Computed values

[r2SCAN+rVV10] NH₃ adsorbed on Ru(0001) bearing a monolayer H overlayer in fcc hollows, coverage 0.99 per nm², intact: adsorbate charge state from Bader charge analysis (net charge, electron gain negative) = 0.14 e, work function change upon adsorption = -0.93 eV
[GGA-PBEsol] Ruddlesden-Popper form of Ba₂TiO₄, (001) film at -2% biaxial strain, space group I4/mmm (remark: not checked against measurements): lowest non-acoustic phonon frequency at the gamma point (28-atom cell, LO-TO splitting omitted) = 49 1/cm, highest optical phonon frequency at q = 0 (28-atom cell, no non-analytical correction) = 775 1/cm